DFT results

compound, system, functional, remark, Fermi contact term for ⁶⁹Ga [MHz], Ga-69 dipolar hyperfine constant A_dip (A∥ = A_iso + 2A_dip) [MHz]
gallium(III) nitride (GaN), "magnesium dopant on a gallium site adjacent to an indium dopant on a gallium site, charge 0, spin 1/2, about C1 symmetry, nucleus: Ga with 4 N at 1.91 to 1.96 Å, 1.91 Å from the atom with the most spin, the 3rd highest in isotropic coupling's size of 3 such", r2SCAN on HSE06 geometries, may not be the lowest state of this charge; the cell is far too small for this state; sensitive to the k-mesh; the isotropic part lacks core polarization; in a test radical the isotropic part was over 25% off the all-electron value, -28.9, -0.55